Calculated properties

Calculations on rhombohedral HfZr2NbO8 [R-3m] (P = 2.5 GPa) with DFT-PBEsol yield a ΔV/V0 of -0.920 %. With DFT-PBE, we obtain for rhombohedral BiFeO3 [R3c] (P = 6 GPa) a ΔV/V0 of -5.287 %. With DFT-PBEsol, we obtain for Cs4HfTiCl12 [R-3m] (at 4 GPa) a ΔV/V0 of -16.64 %. Calculations on tetragonal La2CoSnO6 [P4/mmm] (P = 6 GPa) with DFT-PBEsol yield a ΔV/V0 of -3.099 %. Calculations on Li2Be2CTe [P4mm] (at 20 GPa) with DFT-PBE yield a ΔV/V0 of -19.88 %. Calculations on Mg3Al2O6 [R3m] (at 8 GPa) with DFT-PBEsol yield a ΔV/V0 of -4.414 %. Calculations on trigonal Al2NP [P3m1] (P = 10 GPa) with DFT (LDA) yield a ΔV/V0 of -6.852 %. With DFT-PBEsol, we obtain for Sr2TiSnO6 [P4/mmm] (at 8 GPa) a ΔV/V0 of -4.183 %. Calculations on BeAl [P-6m2] (at 8 GPa) with DFT (LDA) yield a ΔV/V0 of -6.804 %. Calculations on tetragonal PbTiO3 [P4mm] (P = 16 GPa) with DFT-PBE yield a ΔV/V0 of -17.40 %. With DFT-PBE, we obtain for rhombohedral Li2OsFeN6 [R-3] (P = 4 GPa) a ΔV/V0 of -2.964 %. With DFT-PBE, we obtain for MgGePBi [R3m] (at 2 GPa) a ΔV/V0 of -4.744 %.